Computed values

single substitutional Ag impurity in the surface plane of Mo(111) by BEEF-vdW on rescaled rev-vdW-DF2 geometries (remark: the same calculation in rev-vdW-DF2 missed its lab check on pure metals) -> substitution energy (Ag taken from solid Ag, Mo returned to solid Mo) -0.26 eV, segregation energy (from the like site 5.2 Å deep, negative if this site is favored) -2.59 eV
S in place of one Ti atom 4.2 Å below the Si-terminated C49-TiSi2(021) surface, axes a < c < b, S relaxes off the site by r²SCAN+rVV10 on rescaled rev-vdW-DF2 geometries (remark: the same calculation in rev-vdW-DF2 missed its lab check on pure metals; the real surface would probably be partly covered by its own adatoms) -> substitution energy (S taken from gaseous H2S minus H2, Ti returned to solid Ti) 4.67 eV
Pd in place of one Co atom 4.3 Å below the Co/Si-terminated CoSi(100) surface by BEEF-vdW on rescaled rev-vdW-DF2 geometries (remark: the same calculation in rev-vdW-DF2 missed its lab check on pure metals; the clean slab may be magnetic) -> substitution energy (Pd taken from solid Pd, Co returned to ferromagnetic solid Co) 0.85 eV
Zn on Ta's site in amorphous Ta75Si25, mean over sites by PBEsol on r²SCAN geometries (remark: not checked against measurements; a learned potential made the glass) -> substitution energy (against bulk Zn and bulk Ta) 0.43 eV
Sc substituting for one W atom at a depth of 3.1 Å in W(100) by BEEF-vdW on rescaled rev-vdW-DF2 geometries (remark: the same calculation in rev-vdW-DF2 missed its lab check on pure metals) -> substitution energy (Sc taken from solid Sc, W returned to solid W) 0.18 eV, segregation energy (from the like site 4.6 Å deep, negative if this site is favored) -0.50 eV
Pd in place of one Ru atom 4.6 Å below the Ru(10-10) surface by rev-vdW-DF2 (remark: this method missed its lab check on pure metals) -> substitution energy (Pd taken from solid Pd, Ru returned to solid Ru) 0.44 eV
H_Mo in Mo3Si(110) (Si-terminated, site depth 1.5 Å), H sits at the side of the vacancy, whose formation is included by r²SCAN+rVV10 on rescaled rev-vdW-DF2 geometries (remark: the same calculation in rev-vdW-DF2 missed its lab check on pure metals) -> substitution energy (H taken from gaseous ½ H2, Mo returned to solid Mo) 2.02 eV, segregation energy (from the like site 4.1 Å deep, negative if this site is favored) -0.22 eV
Ge on Ti's site in amorphous TiB2, mean over sites by RPBE on r²SCAN geometries (remark: not checked against measurements; a learned potential made the glass) -> substitution energy (against bulk Ge and bulk Ti) 3.53 eV
Sc substituting for one Al atom in the top layer of Al/Co-terminated CoAl(110) by RPBE on rescaled rev-vdW-DF2 geometries (remark: the same calculation in rev-vdW-DF2 missed its lab check on pure metals) -> substitution energy (Sc taken from solid Sc, Al returned to solid Al) -0.07 eV, segregation energy (from the like site 4.1 Å deep, negative if this site is favored) -0.82 eV
scandium incorporated at one Si lattice site 3.0 Å beneath the NiSi2(111) surface (Si-terminated) by rev-vdW-DF2 (remark: this method missed its lab check on pure metals) -> substitution energy (Sc taken from solid Sc, Si returned to solid Si) -0.92 eV, segregation energy (from the like site 4.6 Å deep, negative if this site is favored) -0.27 eV
Mg on Ti's site in amorphous Ru50Ti50, mean over sites by RPBE on r²SCAN geometries (remark: not checked against measurements; a learned potential made the glass; only 1 site gave a value) -> substitution energy (against bulk Mg and bulk Ti) 1.11 eV
As in place of one Al atom 5.7 Å below the Al-terminated NiAl(100) surface by r²SCAN+rVV10 on rescaled rev-vdW-DF2 geometries (remark: the same calculation in rev-vdW-DF2 missed its lab check on pure metals; the clean slab may be magnetic; run without spin, though it may be magnetic) -> substitution energy (As taken from gaseous AsH3 minus 3/2 H2, Al returned to solid Al) 1.21 eV
Sn_Si defect in the topmost plane of the Si-terminated (021) surface of ZrSi2, axes c < a < b by RPBE on rescaled rev-vdW-DF2 geometries (remark: the same calculation in rev-vdW-DF2 missed its lab check on pure metals) -> substitution energy (Sn taken from solid α-Sn, Si returned to solid Si) -0.15 eV, segregation energy (from the like site 5.6 Å deep, negative if this site is favored) -1.58 eV
P on Ta's site in amorphous Ta50N32O18, mean over sites by RPBE on r²SCAN geometries (remark: not checked against measurements; a learned potential made the glass) -> substitution energy (against bulk P and bulk Ta) 0.84 eV
Sb in place of one Si atom 5.4 Å below the Sc-terminated ScSi(010) surface, axes c < a < b by r²SCAN+rVV10 on rescaled rev-vdW-DF2 geometries (remark: the same calculation in rev-vdW-DF2 missed its lab check on pure metals; run without spin, though it may be magnetic) -> substitution energy (Sb taken from gaseous SbH3 minus 3/2 H2, Si returned to solid Si) -0.67 eV
lanthanum in place of an titanium atom in amorphous Ti47N33O20, mean over sites by PBEsol on r²SCAN geometries (remark: not checked against measurements; a learned potential made the glass) -> substitution energy (against bulk La and bulk Ti) 2.09 eV
niobium in place of an molybdenum atom in amorphous Mo2C, mean over sites by DFT-r2SCAN (remark: not checked against measurements; a learned potential made the glass) -> substitution energy (against bulk Nb and bulk Mo) -0.48 eV
platinum in place of an molybdenum atom in amorphous Mo2C, mean over sites by DFT-r2SCAN (remark: not checked against measurements; a learned potential made the glass) -> substitution energy (against bulk Pt and bulk Mo) 0.25 eV
substitutional In at the Mo site 0.1 Å below the Mo/Si-terminated (110) surface of tetragonal MoSi2, In relaxes off the site by BEEF-vdW on rescaled rev-vdW-DF2 geometries (remark: the same calculation in rev-vdW-DF2 missed its lab check on pure metals) -> substitution energy (In taken from gaseous InH3 minus 3/2 H2, Mo returned to solid Mo) -0.51 eV, segregation energy (from the like site 4.6 Å deep, negative if this site is favored) -3.76 eV
H_Rh substitutional defect in the outermost plane of the stepped Rh(211) facet, H sits at the side of the vacancy, whose formation is included by RPBE on rescaled rev-vdW-DF2 geometries (remark: the same calculation in rev-vdW-DF2 missed its lab check on pure metals) -> substitution energy (H taken from gaseous ½ H2, Rh returned to solid Rh) -0.11 eV, segregation energy (from the like site 4.5 Å deep, negative if this site is favored) -1.85 eV
palladium in place of an molybdenum atom in amorphous Mo2C, mean over sites by DFT-r2SCAN (remark: not checked against measurements; a learned potential made the glass) -> substitution energy (against bulk Pd and bulk Mo) 0.61 eV
Mn substituting for one Cu atom at a depth of 3.6 Å in Cu(100) by BEEF-vdW on rescaled rev-vdW-DF2 geometries (remark: the same calculation in rev-vdW-DF2 missed its lab check on pure metals) -> substitution energy (Mn taken from a free Mn atom, Cu returned to solid Cu) -2.98 eV, segregation energy (from the like site 5.4 Å deep, negative if this site is favored) 0.02 eV
Pd in place of one Ir atom in the top plane of the stepped Ir(211) surface by BEEF-vdW on rescaled rev-vdW-DF2 geometries (remark: the same calculation in rev-vdW-DF2 missed its lab check on pure metals) -> substitution energy (Pd taken from solid Pd, Ir returned to solid Ir) -0.61 eV, segregation energy (from the like site 4.6 Å deep, negative if this site is favored) -1.12 eV
Ag_Ni in NiSi(010) (Ni/Si-terminated, site depth 1.6 Å), axes b < a < c by r²SCAN+rVV10 on rescaled rev-vdW-DF2 geometries (remark: the same calculation in rev-vdW-DF2 missed its lab check on pure metals; metastable, as the impurity lies lower away from the site) -> substitution energy (Ag taken from solid Ag, Ni returned to ferromagnetic solid Ni) 2.41 eV, segregation energy (from the like site 5.0 Å deep, negative if this site is favored) -0.09 eV